Computed values

Within PBE, orthorhombic MoW(010) (Cmmm, No. 65) (film thickness 11.2 Å) is found to have a surface energy γ of 3.02 J/m2.
tetragonal NiPdCo(110) (I4mm, No. 107) (film thickness 5.5 Å) was studied in MACE-MPA-0 (machine-learned potential), where its surface energy γ equals 1.83 J/m2.
cubic AgYCs2F6(110) (Fm-3m, No. 225) (film thickness 13.3 Å) was studied in rev-vdW-DF2 (remark: doubtful: it includes the strain energy of another functional's geometry), where its surface energy γ equals 0.39 J/m2.
Within MACE-MPA-0 (machine-learned potential), corundum-type titanium sesquioxide(0001) (film thickness 6.9 Å) is found to have a surface energy γ of 1.18 J/m2.
Within PBEsol, the (001) surface of cubic cobalt (Co) (Fm-3m, No. 225) (film thickness 8.7 Å) is found to have a surface energy γ of 2.93 J/m2. When Co (Fm-3m) is measured, the mean surface energy is 2.282 J/m² (high temperature, near melting point).
Within PET-OMat-S (machine-learned potential), tetragonal SnNiCoSi(110) (P4mm, No. 99) (film thickness 6.8 Å) is found to have a surface energy γ of 0.77 J/m2.
The (100) surface of tetragonal strontium magnesium tungstate (Sr2MgWO6) (I4/m, No. 87) (film thickness 11.1 Å) was studied in LDA (remark: doubtful: it includes the strain energy of another functional's geometry), where its surface energy γ equals 1.69 J/m2.
orthorhombic TiZrSi4(010) (Amm2, No. 38) (film thickness 3.6 Å) was studied in PBE, where its surface energy γ equals 1.93 J/m2.
Within PBEsol, monoclinic Pd2RhIr(010) (C2/m, No. 12) (film thickness 8.1 Å) is found to have a surface energy γ of 2.46 J/m2.
orthorhombic NbTaAsP(010) (Imm2, No. 44) (film thickness 6.8 Å) was studied in r2SCAN (remark: doubtful: it includes the strain energy of another functional's geometry), where its surface energy γ equals 2.59 J/m2.
Within MACE-MPA-0 (machine-learned potential), cubic aluminum antimonide(110) (film thickness 8.7 Å) is found to have a surface energy γ of 0.52 J/m2.
Within optB88-vdW, C49-titanium disilicide(100) (film thickness 7.0 Å) (remark: doubtful: it includes the strain energy of another functional's geometry) is found to have a surface energy γ of 2.06 J/m2.
Within PBE, tetragonal NiPtK4H4(110) (P4/mmm, No. 123) (film thickness 5.7 Å) (remark: doubtful: it includes the strain energy of another functional's geometry) is found to have a surface energy γ of 0.19 J/m2.
The (111) surface of bcc Fe (Im-3m) (8.9 Å film) was studied in EAM (force field), where its surface energy γ equals 2.65 J/m2. As measured, Fe (bcc, Im-3m) has a mean surface energy of 2.1 J/m².
rhombohedral LaNaOSe(11-20) (R3m, No. 160) (film thickness 8.0 Å) was studied in PBE+D3 (remark: doubtful: it includes the strain energy of another functional's geometry), where its surface energy γ equals 0.72 J/m2.
Within optB88-vdW, the (100) surface of orthorhombic niobium subcarbide (Nb2C) (Pnma, No. 62) (film thickness 10.9 Å) (remark: doubtful: it includes the strain energy of another functional's geometry) is found to have a surface energy γ of 3.22 J/m2.
Within PBE, the (11-20) surface of Al2CS (R3m) (3.5 Å film) is found to have a surface energy γ of 0.67 J/m2.
Within PBEsol, B2 rhodium aluminide(110) (film thickness 6.4 Å) (remark: doubtful: it includes the strain energy of another functional's geometry) is found to have a surface energy γ of 2.14 J/m2.
Within WC, rhombohedral Pb2SSe(11-20) (R-3m, No. 166) (film thickness 8.5 Å) (remark: doubtful: it includes the strain energy of another functional's geometry) is found to have a surface energy γ of 0.36 J/m2.
Within PBE, the (100) surface of IrPtO4 (Cmmm) (9.7 Å film) is found to have a surface energy γ of 0.91 J/m2.
Within PBE, the (100) surface of In4S5Se (C2) (4.9 Å film) is found to have a surface energy γ of 0.30 J/m2.
The (010) surface of orthorhombic tin(II) sulfide (SnS) (Pnma, No. 62) (film thickness 6.0 Å) was studied in SevenNet-0 (machine-learned potential), where its surface energy γ equals 0.34 J/m2.
Within PBEsol, monoclinic NiPd(001) (C2/m, No. 12) (film thickness 13.0 Å) is found to have a surface energy γ of 2.10 J/m2.
Within PET-OMAD-S (machine-learned potential), orthorhombic Sn2Zr(010) (Fddd, No. 70) (film thickness 7.3 Å) is found to have a surface energy γ of 1.19 J/m2.
Within PET-OMat-S (machine-learned potential), the (010) surface of NiCuAl (Imm2) (8.3 Å film) is found to have a surface energy γ of 1.90 J/m2.
Within LDA, orthorhombic GeSiO4(100) (Pmn2_1, No. 31) (film thickness 4.2 Å) (remark: doubtful: it includes the strain energy of another functional's geometry) is found to have a surface energy γ of 2.73 J/m2.
Within PET-OMat-S (machine-learned potential), trigonal Rh3Si2(0001) (P-3m1, No. 164) (film thickness 10.1 Å) is found to have a surface energy γ of 1.66 J/m2.
trigonal Zn2STe(11-20) (P3m1, No. 156) (film thickness 6.1 Å) was studied in r2SCAN+D3(BJ) (remark: doubtful: it includes the strain energy of another functional's geometry), where its surface energy γ equals 0.41 J/m2.
orthorhombic ZnMgO2(010) (Pmc2_1, No. 26) (film thickness 5.6 Å) was studied in optB88-vdW (remark: doubtful: it includes the strain energy of another functional's geometry), where its surface energy γ equals 1.59 J/m2.
Within PBE, the (11-20) surface of hexagonal lithium cobaltate (LiCoO2) (P6_3mc, No. 186) (film thickness 4.3 Å) is found to have a surface energy γ of 1.91 J/m2.
Within LDA, A-type lanthanum(III) oxide(0001) (film thickness 12.1 Å) (remark: doubtful: it includes the strain energy of another functional's geometry) is found to have a surface energy γ of 0.94 J/m2.
Within LDA, the (11-20) surface of Ti2AlN (P63/mmc) (4.5 Å film) (remark: doubtful: it includes the strain energy of another functional's geometry) is found to have a surface energy γ of 2.55 J/m2.